* Ag4CuAl5 (space group P-6m2): PET-OMat-S (machine-learned potential) bulk modulus K 95 GPa
* CoCdSb4 (space group P21/c): SevenNet-l3i5 (machine-learned potential) bulk modulus K 64 GPa
* NbTiCN (space group I-4m2): PET-OMat-S (machine-learned potential) bulk modulus K 273 GPa
* GaIn$_2$B$_3$N$_3$P$_3$ (space group P31m): PET-OMat-S+D3(BJ) (machine-learned potential) bulk modulus K 140 GPa
* Al$_4$Ga$_2$As$_3$Sb$_3$ (space group Pm): DFT (PBEsol) bulk modulus K 60 GPa
* diamond cubic Si (space group Fd-3m): DFT (PBE) bulk modulus K 89 GPa; vs expt.: bulk modulus 98 GPa (diamond)
* TaBaO$_3$ (space group Pm-3m): DFT (PBE) bulk modulus K 177 GPa
* ordered Sn$_{0.5}$Si$_{0.5}$O$_2$ (space group Pmmm): r2SCAN meta-GGA bulk modulus K 247 GPa
* ordered ZnSe$_{0.5}$Te$_{0.5}$ (space group P3m1): PET-MAD-S 1.6 (machine-learned potential) bulk modulus K 53 GPa
* Li4NaAg3S4 (space group P-43m): DFT (PBE) bulk modulus K 47 GPa
* Pb$_3$CdSe$_4$ (space group Pm-3m): PET-OMAD-S (machine-learned potential) bulk modulus K 51 GPa
* Mg$_3$Hg$_3$Se$_4$S$_2$ (space group Cm): MACE-MPA-0 (machine-learned potential) bulk modulus K 46 GPa